DFT results

ZrB2 (space group P6/mmm, #191), diffusion of interstitial F, at the highest saddle for diffusion in three dimensions, F next to 2 B; r2SCAN meta-GGA; Bader charge on F -1.04 e; V_Bader(F) 7.7 Å³
hydroxylated α-cristobalite SiO2(101) (single silanols, 4.9 OH/nm²), N atom (in C9H24N3O3Zr; bonded to 2 C and Zr; one of 3 alike) of the adsorbed product of the step O-Zr(NEtMe)3* + O3 → O-Zr(NEtMe)2(NMeCHMe-OOOH)* (earlier: Zr(NEtMe)4 binds at O-H and loses NEtMe as HNEtMe), coverage 0.61 per nm²; PBEsol ΔSCF on r2SCAN+rVV10 geometries (remark: its lab check passed, but had no case like this; the product may have lower forms); N 1s BE (vs. E_vac of the adsorbate-free surface, one-point calibration to experiment) 403.00 eV
Ni(111) at zero adsorbate coverage, etch step CCl4(g) → CCl3 (on 3 Ni) + Cl (on 3 Ni), where the CCl3 is held only through its Cl, with no bond from its C to the surface (CCl4 breaking its C-Cl bond), 0.83 nm² cell; rev-vdW-DF2//r2SCAN+rVV10 (remark: not checked against measurements; a far lower form of the product probably exists); reaction energy ΔEr from the isolated reactants to the product -1.76 eV
Ge(110):H (1 H per top Ge), etch step (*Ge)(*GeH)2GeH + HBr(g) → (*GeH)2GeHBr + *GeH (HBr breaking the Ge-Ge back bond), 1.36 nm² cell; rev-vdW-DF2//r2SCAN+rVV10 (remark: not checked against measurements); ΔE_ads prior to reaction (< 0 when bound) -0.18 eV; energy of the product state with respect to the non-interacting reactants -0.26 eV
C in-diffusion saddle point at the (10-11)-oriented Ru surface, 1.5 C atoms/nm², between its most stable site on the surface and that up to 2.15 Å deep; rev-vdW-DF2; C vib. freq. (fixed host, lower of 2 modes ⊥ to path) 291 cm⁻¹; higher of the two C vibrational frequencies perpendicular to the path (host atoms fixed) 793 cm⁻¹
tetragonal (P42/nmc) ZrO2 with Sr on 6.25% of the cation sites and Mo on 6.25% of the cation sites, stress-free, one quasi-random Zr28Sr2Mo2O64 cell; r2SCAN+rVV10 (remark: this method missed its lab check); total energy difference with respect to the polar Pca2_1 polymorph -32.5 meV per formula unit
H-covered GaP(001)-2×2, neutral B atom on Ga's site, one H on each dimer, 1.18 nm² cell; ωB97M-V//r2SCAN+rVV10 (remark: r2SCAN+rVV10 missed its lab check); segregation energy from the tenth atomic layer to the second atomic layer (negative if favourable) -0.09 eV; segregation energy from the tenth atomic layer to the fourth atomic layer (negative if favourable) -0.49 eV; segregation energy from the tenth atomic layer to the sixth atomic layer (negative if favourable) -0.01 eV; segregation energy from the tenth atomic layer to the eighth atomic layer (negative if favourable) -0.14 eV
Al2Lu (space group Fd-3m, #227), C interstitial defect paired with a vacancy on the Lu sublattice; r2SCAN + defect scattering theory (remark: not checked against measurements; a host atom left its site as it relaxed); dilute-limit defect resistivity per at.% 57.3 μΩ cm per at.%